Compound; Method; Result
tetragonal MoSi₂(110)/tetragonal Pr₂O₂Te(103) junction, lattice match 2; r2SCAN+rVV10; "shortest nearest-neighbor distance across the interface 1.75 Å; interface dipole potential step ΔV 1.05 eV"
tetragonal Ti₂N(111)/rhombohedral GaF₃(10-14) junction; r2SCAN+rVV10; "shortest nearest-neighbor distance across the interface 2.01 Å; interface dipole potential step ΔV -2.06 eV"
hexagonal V₂AlC(0001)/PuBr3-type DyCl₃(021) junction; r2SCAN+rVV10; "shortest nearest-neighbor distance across the interface 2.38 Å; interface dipole potential step ΔV 0.854 eV"
I4/mmm WSi2(101) on Cmme Pb2OClF(001), fit 4; r2SCAN+rVV10; "shortest nearest-neighbor distance across the interface 1.68 Å; interface dipole potential step ΔV 0.620 eV"
P4132 Ta3Al2C(110) on Fm-3m K2PdCl6(110); r2SCAN+rVV10; "shortest nearest-neighbor distance across the interface 2.25 Å; interface dipole potential step ΔV -2.18 eV"
orthorhombic NiGe(101)/tetragonal Ca₃BN₃(110) junction; r2SCAN+rVV10; "shortest nearest-neighbor distance across the interface 1.91 Å; interface dipole potential step ΔV 2.80 eV"
fcc Pd(100)/tetragonal TlInSe₂(100) junction; r2SCAN+rVV10; "shortest nearest-neighbor distance across the interface 2.40 Å; interface dipole potential step ΔV 0.379 eV"
fcc Pt(111)/hexagonal WS₂(0001) junction; r2SCAN+rVV10; "shortest nearest-neighbor distance across the interface 2.47 Å; interface dipole potential step ΔV 0.988 eV"
cubic LaRu₂(110)/trigonal Si₃N₄(10-10) junction; r2SCAN+rVV10; "shortest nearest-neighbor distance across the interface 2.08 Å; interface dipole potential step ΔV -2.15 eV"
Pnma TiSi(110) on Fm-3m BaO(100); r2SCAN+rVV10; "shortest nearest-neighbor distance across the interface 1.75 Å; interface dipole potential step ΔV 3.14 eV"
cubic VN(100)/orthorhombic YAlO₃(001) junction, lattice match 2; r2SCAN+rVV10; "shortest nearest-neighbor distance across the interface 1.96 Å; interface dipole potential step ΔV 0.206 eV"
Fd-3m C(110) on Fddd Sc2S3(001); r2SCAN+rVV10; shortest nearest-neighbor distance across the interface 1.96 Å
trigonal Sb₂Te(0001)/orthorhombic Ba₂ZnBi₂(010) junction; r2SCAN+rVV10; "shortest nearest-neighbor distance across the interface 3.49 Å; interface dipole potential step ΔV 1.20 eV"
L12 VIr₃(111)/orthorhombic BaSi₂O₅(100) junction; r2SCAN+rVV10; "shortest nearest-neighbor distance across the interface 3.12 Å; interface dipole potential step ΔV 1.58 eV"
cubic RuAl(110)/2H-AgAlO₂(10-10) junction; r2SCAN+rVV10; "shortest nearest-neighbor distance across the interface 1.87 Å; interface dipole potential step ΔV 0.323 eV"
P63/mmc PtSb(10-11) on Pa-3 MgSe2(100); r2SCAN+rVV10; "shortest nearest-neighbor distance across the interface 2.48 Å; interface dipole potential step ΔV 0.0705 eV"
orthorhombic Pd₃Te₂(010)/cubic CaO(100) junction; r2SCAN+rVV10; "shortest nearest-neighbor distance across the interface 2.22 Å; interface dipole potential step ΔV 1.79 eV"
hexagonal YB₂(11-20)/monoclinic Ta₂O₅(110) junction; r2SCAN+rVV10; "shortest nearest-neighbor distance across the interface 1.50 Å; interface dipole potential step ΔV -0.626 eV"
hexagonal Cd(0001)/rhombohedral Bi₂Te₃(0001) junction; r2SCAN+rVV10; "shortest nearest-neighbor distance across the interface 3.13 Å; interface dipole potential step ΔV -0.298 eV"
fcc Cu(100)/wolframite InNbO₄(010) junction; r2SCAN+rVV10; "shortest nearest-neighbor distance across the interface 1.98 Å; interface dipole potential step ΔV 0.101 eV"
Fm-3m Cu(100) on P4/nmm BaHfN2(001), fit 2; r2SCAN+rVV10; "shortest nearest-neighbor distance across the interface 3.14 Å; interface dipole potential step ΔV 2.44 eV"
cubic ScS(100)/hexagonal BN(0001) junction; r2SCAN+rVV10; "shortest nearest-neighbor distance across the interface 3.42 Å; interface dipole potential step ΔV 0.262 eV"
L12 NbIr₃(100)/tetragonal SrHBr(001) junction; r2SCAN+rVV10; "shortest nearest-neighbor distance across the interface 2.78 Å; interface dipole potential step ΔV 0.786 eV"
cubic YbHg(100)/orthorhombic Sr₃GeO(010) junction; r2SCAN+rVV10; "shortest nearest-neighbor distance across the interface 2.26 Å; interface dipole potential step ΔV 1.25 eV"
cubic ScPt(110)/orthorhombic ScAlO₃(110) junction; r2SCAN+rVV10; "shortest nearest-neighbor distance across the interface 1.97 Å; interface dipole potential step ΔV 0.0288 eV"
P-421m AgYTe2(001) on P41212 SiO2(001); r2SCAN+rVV10; shortest nearest-neighbor distance across the interface 2.06 Å
fcc Cu(111)/cubic GeTe(100) junction; r2SCAN+rVV10; "shortest nearest-neighbor distance across the interface 2.50 Å; interface dipole potential step ΔV 0.683 eV"
rhombohedral Ni₃S₂(10-11)/tetragonal ZnGeP₂(101) junction; r2SCAN+rVV10; "shortest nearest-neighbor distance across the interface 2.20 Å; interface dipole potential step ΔV 0.143 eV"
fcc Al(100)/orthorhombic Si₂N₂O(110) junction, lattice match 4; r2SCAN+rVV10; "shortest nearest-neighbor distance across the interface 1.86 Å; interface dipole potential step ΔV -0.613 eV"
fcc Ag(100)/tetragonal Cs₂HgO₂(001) junction; r2SCAN+rVV10; "shortest nearest-neighbor distance across the interface 3.54 Å; interface dipole potential step ΔV 1.59 eV"
Pm-3m TaIr3(100) on R-3m RbNdS2(10-14); r2SCAN+rVV10; "shortest nearest-neighbor distance across the interface 2.48 Å; interface dipole potential step ΔV 2.63 eV"
bcc Nb(100)/tetragonal BaTe₂(112) junction; r2SCAN+rVV10; "shortest nearest-neighbor distance across the interface 2.83 Å; interface dipole potential step ΔV -0.447 eV"